First-principles data

[r2SCAN meta-GGA] Cu2PtGa [P4/mmm]: r.m.s. velocity on the Fermi surface = 7.65 10⁵ m/s, plasma frequency along the a axis = 7.54 eV, b-axis plasma energy ħω_p = 7.54 eV, plasma energy along the c direction = 5.78 eV
[r2SCAN meta-GGA] (110) Pd13Te3 surface [No. 227]: oxygen adsorption energy calculated with the r²SCAN functional = 1.16 eV, CO adsorption energy (r2SCAN) = -2.06 eV, E_ads(O) − E_ads(CO) (r²SCAN) = 3.222 eV
[r2SCANh] Cr7(PO4)6 [No. 2]: E_f = -2.44 eV per atom
[HSE06 hybrid DFT] AgHgBr3 [No. 12]: theoretical minimum vertical gap between the valence and conduction bands = 2.79 eV
[RPBE] Pd4Te [No. 43]: E_ad of H using RPBE = -0.13 eV, adsorption energy of OOH calculated with the RPBE functional = 4.245 eV, E_ads(H) − E_ads(OOH) (RPBE) = -4.37 eV
[r2SCAN meta-GGA] Nb10Ge7 [P-31m], (0001) surface: surface formation energy = 1.78 J/m²
[r2SCAN meta-GGA] Ti3NbAl2 [No. 164]: ρ = 4.85 g cm⁻³, signed distance to the hull of all other phases (positive above) = 1 meV atom⁻¹, cohesive energy E_c = 4.97 eV per atom, total DOS at the Fermi energy = 0.98 per eV per atom
[r2SCAN meta-GGA] MnPt8Ga7Sn8 [No. 216]: mean atomic volume = 20.0 Å³/atom